First-principles data

Formula; Case; Method; Remark; Transition level above valence band of amorphous ZrO2 (+3/+2) [eV]; Transition level above valence band of amorphous ZrO2 (+2/+1) [eV]
defect complex of an oxygen vacancy and an added hydrogen atom near the a-ZrO₂/a-Al₂O₃ heterointerface; 1.8 Å deep in a-ZrO₂, measured from interface 1; TASK; "one site in one model; a metastable level in HSE06; the passivant doesn't stay bonded at the defect; its depth differs with its charge; the same calculation in HSE06 missed its lab check"; 3.69; 0.99